EAM (force field) predicts that Au8Pd in #139 has a bulk modulus K of 170 GPa.
PBEsol gives Pt4Rh4Mo in #139 a bulk modulus K of 297 GPa.
PBEsol gives Al4GaFe15 in #123 a bulk modulus K of 181 GPa.
PET-OMAD-S (machine-learned potential) gives PdYAs in #62 a bulk modulus K of 110 GPa.
PBEsol gives Hf4Zn2In5 in P2/m a bulk modulus K of 104 GPa.
PBEsol gives TaNb9 in P4/mmm a bulk modulus K of 187 GPa.
PBEsol gives VNb2ZrN4 in #44 a bulk modulus K of 312 GPa.
HSE06 gives Zn3Sr3SiGe2 in #155 a bulk modulus K of 49 GPa.
PBEsol predicts that Rh2Cr in #189 has a bulk modulus K of 291 GPa.
MACE-MPA-0 (machine-learned potential) gives MgCdO2 in Pmmn a bulk modulus K of 132 GPa.
HISS gives La12PdAuIn4 in P-62m a bulk modulus K of 37 GPa.
r2SCAN gives CaSiO3 in #63 a bulk modulus K of 212 GPa. When CaSiO3 (perovskite, Pm-3m) is measured, the bulk modulus is 232 GPa (298 K, isothermal).
MACE-MPA-0 (machine-learned potential) gives Ga2Zn7Sc3 in #12 a bulk modulus K of 79 GPa.
SevenNet-0 (machine-learned potential) predicts that TiNb2Mo6 in P-31m has a bulk modulus K of 229 GPa.
PET-MAD-S 1.6 (machine-learned potential) predicts that Y4N2Te3 in C2/m has a bulk modulus K of 56 GPa.
AFQMC predicts that AlN in #216 has a bulk modulus K of 209 GPa. Experimentally, AlN (wurtzite, P63mc) has a bulk modulus of 210.1 GPa (Brillouin scattering).